First-principles data

Q: What does r²SCAN give for titanium hafnium antimonide (Ti$_{2}$HfSb) [P4/mmm, no. 123]?
A: The bulk resistivity at room temperature is 66 uOhm cm.